Calculated properties

aqueous reaction H2O2 + [Si(OH)3(OAl(OH)3)]⁻ → [Al(OH)3(OOH)]⁻ + Si(OH)4, 1 molar in pure water, molecules treated as undissociated, explicit solvent omitted
functional: PBE0-D3(BJ)/SMD//B3LYP-D4
remark: checked against only a few measurements
Gibbs energy of reaction at 25 °C: 31.7 kJ/mol

aqueous-phase reaction between HF and SiHF(OH)₂ forming SiF₂(OH)₂ and H₂, 1 molar in pure water, molecules treated as undissociated, explicit solvent omitted
functional: ωB97M-V/C-PCM//B3LYP-D4
remark: checked against only a few measurements
Gibbs energy of reaction at 25 °C: -120.5 kJ/mol

the aqueous reaction H2O2 + SiH2(SiH3)2 → SiH2(OOH)(SiH3) + SiH4, undissociated molecules at 1 mol/L in pure water, no explicit solvent
functional: LC-ωPBE-D3(BJ)/SMD//B3LYP-D4
remark: checked against only a few measurements
Gibbs energy of reaction at 25 °C: -39.5 kJ/mol

aqueous reaction H2O + H8Si4 (SMILES [SiH2]1[SiH2][SiH2][SiH2]1) → SiH2(OH)(SiH2SiH2SiH3), 1 molar in pure water, molecules treated as undissociated, explicit solvent omitted
functional: PBE0-D3(BJ)/SMD//B3LYP-D4
remark: checked against only a few measurements
Gibbs energy of reaction at 25 °C: -78.5 kJ/mol

aqueous-phase reaction between CH₃C(O)OOH and GeH₂(OH)(SnH₃) forming CH₃COOH and GeH₂(OH)(OSnH₃), 1 molar in pure water, molecules treated as undissociated, explicit solvent omitted
functional: DLPNO-CCSD(T)/CBS//B3LYP-D4 plus ωB97M-V/SMD solvation
remark: checked against only a few measurements
Gibbs energy of reaction at 25 °C: -371.9 kJ/mol

aqueous-phase reaction between H₂O₂ and Ge(OH)₂(SiH₃)₂ forming H₂O and Ge(OH)₂(SiH₃)(OSiH₃), 1 molar in pure water, molecules treated as undissociated, explicit solvent omitted
functional: LC-ωPBE-D3(BJ)/SMD//B3LYP-D4
remark: checked against only a few measurements
Gibbs energy of reaction at 25 °C: -449.6 kJ/mol

aqueous-phase reaction between H₂O and SiH(OH)(GeH₃)₂ forming SiH(OH)₂(GeH₃) and GeH₄, 1 molar in pure water, molecules treated as undissociated, explicit solvent omitted
functional: ωB97M-V/C-PCM//B3LYP-D4
remark: checked against only a few measurements
Gibbs energy of reaction at 25 °C: -99.6 kJ/mol

aqueous substitution reaction between CH₃COOH and Mo(O)₂(OH)(OMo(O)₂(OH)) yielding Mo(O)₂(OH)(OC(O)(CH₃)) and Mo(O)₂(OH)₂, 1 molar in pure water, molecules treated as undissociated, explicit solvent omitted
functional: r2SCAN-D4/SMD//B3LYP-D4
remark: checked against only a few measurements
Gibbs energy of reaction at 25 °C: 30.5 kJ/mol

aqueous reaction HF + Si(OH)3(C(SiH3)3) → SiF(OH)3 + SiH3(CH(SiH3)2), 1 molar in pure water, molecules treated as undissociated, explicit solvent omitted
functional: PBE0-D3(BJ)/SMD//B3LYP-D4
remark: checked against only a few measurements; the continuum hydrates HF too weakly
Gibbs energy of reaction at 25 °C: -114.3 kJ/mol

aqueous-phase reaction between H₂O and Si(OH)₃(OSiF₃) forming SiF₃(OH) and Si(OH)₄, 1 molar in pure water, molecules treated as undissociated, explicit solvent omitted
functional: DLPNO-CCSD(T)/CBS//B3LYP-D4 plus ωB97M-V/SMD solvation
remark: checked against only a few measurements
Gibbs energy of reaction at 25 °C: 1.4 kJ/mol

aqueous reaction H3PO4 + H4O4Si2 (SMILES O[Si]1(O)O[SiH2]O1) → Si(OH)2(OSiH2OH)(OP(O)(OH)2), 1 molar in pure water, molecules treated as undissociated, explicit solvent omitted
functional: ωB97M-V/C-PCM//B3LYP-D4
remark: checked against only a few measurements
Gibbs energy of reaction at 25 °C: -85.7 kJ/mol

the aqueous reaction Si(CH3)3(OSiH3) + HF → SiF(CH3)3 + SiH3(OH), undissociated molecules at 1 mol/L in pure water, no explicit solvent
functional: ωB97M-V/SMD//B3LYP-D4
remark: checked against only a few measurements; the continuum hydrates HF too weakly
Gibbs energy of reaction at 25 °C: -36.6 kJ/mol
electronic energy of reaction: -31.1 kJ/mol

aqueous reaction H15FSi10 (SMILES F[Si]12[SiH2][SiH]3[SiH2][SiH]([SiH2][SiH]([SiH2]3)[SiH2]1)[SiH2]2) + H2O → H17FOSi10 (SMILES O[Si]1(F)[SiH2][SiH]2[SiH2][SiH]([SiH3])[SiH2][SiH]([SiH2]2)[SiH2]1), 1 molar in pure water, molecules treated as undissociated, explicit solvent omitted
functional: LC-ωPBE-D3(BJ)/SMD//B3LYP-D4
remark: checked against only a few measurements
Gibbs energy of reaction at 25 °C: -45.9 kJ/mol

aqueous-phase reaction between HF and Ge(OH)(GeH₃)(SiH₃)₂ forming GeH₄ and GeF(OH)(SiH₃)₂, 1 molar in pure water, molecules treated as undissociated, explicit solvent omitted
functional: r2SCAN-D4/SMD//B3LYP-D4
remark: checked against only a few measurements; the continuum hydrates HF too weakly
Gibbs energy of reaction at 25 °C: -39.2 kJ/mol

aqueous reaction CH6O6Si4 (SMILES C[Si]12O[SiH]3O[SiH](O[SiH](O3)O1)O2) + H3PO4 → CH9O10PSi4 (SMILES C[Si]1(OP(=O)(O)O)O[SiH]2O[SiH](O)O[SiH](O2)O1), 1 molar in pure water, molecules treated as undissociated, explicit solvent omitted
functional: r2SCAN-D4/SMD//B3LYP-D4
remark: checked against only a few measurements
Gibbs energy of reaction at 25 °C: -56.4 kJ/mol

the aqueous reaction Si(OH)2(OSiH3)(CH2CH3) + HF → SiF(OH)2(CH2CH3) + SiH3(OH), undissociated molecules at 1 mol/L in pure water, no explicit solvent
functional: DLPNO-CCSD(T)/CBS//B3LYP-D4 plus ωB97M-V/SMD solvation
remark: checked against only a few measurements; the continuum hydrates HF too weakly
Gibbs energy of reaction at 25 °C: -29.9 kJ/mol

conversion of HCl + Si(OH)₃(OB(OH)₂) to BCl(OH)₂ + Si(OH)₄ in water, 1 molar in pure water, molecules treated as undissociated, explicit solvent omitted
functional: ωB97M-V/C-PCM//B3LYP-D4
remark: checked against only a few measurements
Gibbs energy of reaction at 25 °C: 31.0 kJ/mol

H₃PO₄ + SiF₂(OH)(OSiH₃) → SiF₂(OH)(OP(O)(OH)₂) + SiH₃(OH) in water, 1 molar in pure water, molecules treated as undissociated, explicit solvent omitted
functional: DLPNO-CCSD(T)/CBS//B3LYP-D4 plus ωB97M-V/SMD solvation
remark: checked against only a few measurements
Gibbs energy of reaction at 25 °C: 23.3 kJ/mol

the aqueous reaction HF + GeH(OH)(SiH3)2 → H2 + GeF(OH)(SiH3)2, undissociated molecules at 1 mol/L in pure water, no explicit solvent
functional: ωB97M-V/SMD//B3LYP-D4
remark: checked against only a few measurements; the continuum hydrates HF too weakly
Gibbs energy of reaction at 25 °C: -47.1 kJ/mol
electronic energy of reaction: -43.3 kJ/mol

aqueous-phase reaction between HF and SiH(NH₂)₂(NHSiH₃) forming SiH₃(NH₂) and SiHF(NH₂)₂, 1 molar in pure water, molecules treated as undissociated, explicit solvent omitted
functional: ωB97M-V/SMD//B3LYP-D4
remark: checked against only a few measurements; the continuum hydrates HF too weakly
Gibbs energy of reaction at 25 °C: -83.6 kJ/mol
electronic energy of reaction: -76.7 kJ/mol

the aqueous reaction SiF3(OSiH3) + NH3 → SiF3(NH2) + SiH3(OH), undissociated molecules at 1 mol/L in pure water, no explicit solvent
functional: ωB97M-V/C-PCM//B3LYP-D4
remark: checked against only a few measurements
Gibbs energy of reaction at 25 °C: 39.7 kJ/mol

aqueous-phase reaction between HCl and InCl₂(SbH₂)(H₂O) forming InCl₃(H₂O) and SbH₃, 1 molar in pure water, molecules treated as undissociated, explicit solvent omitted
functional: ωB97M-V/SMD//B3LYP-D4
remark: checked against only a few measurements
Gibbs energy of reaction at 25 °C: -15.7 kJ/mol
electronic energy of reaction: -10.2 kJ/mol

the aqueous reaction HF + Si(OH)(NHSiH3)3 → SiH3(NH2) + SiF(OH)(NHSiH3)2, undissociated molecules at 1 mol/L in pure water, no explicit solvent
functional: PBE0-D3(BJ)/SMD//B3LYP-D4
remark: checked against only a few measurements; the continuum hydrates HF too weakly
Gibbs energy of reaction at 25 °C: -68.6 kJ/mol

aqueous-phase reaction between HF and SiH₃(OSiH₃) forming SiH₃F and SiH₃(OH), 1 molar in pure water, molecules treated as undissociated, explicit solvent omitted
functional: LC-ωPBE-D3(BJ)/SMD//B3LYP-D4
remark: checked against only a few measurements; the continuum hydrates HF too weakly
Gibbs energy of reaction at 25 °C: -23.4 kJ/mol

the aqueous reaction HCl + Zn(OH)(OGa(OH)2(H2O))(H2O)2 → Ga(OH)3(H2O) + ZnCl(OH)(H2O)2, undissociated molecules at 1 mol/L in pure water, no explicit solvent
functional: ωB97M-V/C-PCM//B3LYP-D4
remark: checked against only a few measurements
Gibbs energy of reaction at 25 °C: -24.2 kJ/mol

aqueous-phase reaction between Cl₂ and Ge(OH)₂(GeH₃)₂ forming GeH₃Cl and GeCl(OH)₂(GeH₃), 1 molar in pure water, molecules treated as undissociated, explicit solvent omitted
functional: ωB97M-V/C-PCM//B3LYP-D4
remark: checked against only a few measurements
Gibbs energy of reaction at 25 °C: -313.2 kJ/mol

aqueous-phase reaction between H₂O and SiH₃(NHSiH₃) forming SiH₃(NH₂) and SiH₃(OH), 1 molar in pure water, molecules treated as undissociated, explicit solvent omitted
functional: PBE0-D3(BJ)/SMD//B3LYP-D4
remark: checked against only a few measurements
Gibbs energy of reaction at 25 °C: -26.4 kJ/mol

aqueous reaction Si(OCH3)3(CH2OC(O)(C(CH3)(=CH2))) + H2O → Si(OH)(OCH3)2(CH2OC(O)(C(CH3)(=CH2))) + CH3OH, 1 molar in pure water, molecules treated as undissociated, explicit solvent omitted
functional: ωB97M-V/C-PCM//B3LYP-D4
remark: checked against only a few measurements
Gibbs energy of reaction at 25 °C: -15.4 kJ/mol

the aqueous reaction CH3C(O)OOH + SiH(NH2)3 → CH3COOH + Si(OH)(NH2)3, undissociated molecules at 1 mol/L in pure water, no explicit solvent
functional: r2SCAN-D4/SMD//B3LYP-D4
remark: checked against only a few measurements
Gibbs energy of reaction at 25 °C: -437.4 kJ/mol

aqueous-phase reaction between H₂O₂ and Ge(OH)(SiH₃)₃ forming H₂O and Ge(OH)(SiH₃)₂(OSiH₃), 1 molar in pure water, molecules treated as undissociated, explicit solvent omitted
functional: ωB97M-V/C-PCM//B3LYP-D4
remark: checked against only a few measurements
Gibbs energy of reaction at 25 °C: -440.9 kJ/mol

conversion of HF + Nb(O)(OH)₂(NHNb(O)(OH)₂) to Nb(O)(OH)₂(NH₂) + Nb(O)F(OH)₂ in water, 1 molar in pure water, molecules treated as undissociated, explicit solvent omitted
functional: ωB97M-V/C-PCM//B3LYP-D4
remark: checked against only a few measurements
Gibbs energy of reaction at 25 °C: -81.8 kJ/mol

aqueous-phase reaction between CH₃C(O)OOH and GeHF(SiH₃)₂ forming CH₃COOH and GeF(OH)(SiH₃)₂, 1 molar in pure water, molecules treated as undissociated, explicit solvent omitted
functional: ωB97M-V/SMD//B3LYP-D4
remark: checked against only a few measurements
Gibbs energy of reaction at 25 °C: -375.6 kJ/mol
electronic energy of reaction: -384.9 kJ/mol